First-principles data

We ran r2SCAN+rVV10 with HSE06 band edges on Zr₅Te₄(110)/PtS(110) (remark: this method failed a lab check: a barrier's change between two metals on one substrate) and found that its electron injection barrier is 0.68 eV and its hole injection barrier is 0.88 eV.

We ran r2SCAN+rVV10 with HSE06 band edges on GaP(110) deposited on HfSe₃(001) and found that its barrier height for holes going from GaP to HfSe₃ is 0.58 eV and its barrier height for electrons going from HfSe₃ to GaP is 1.96 eV.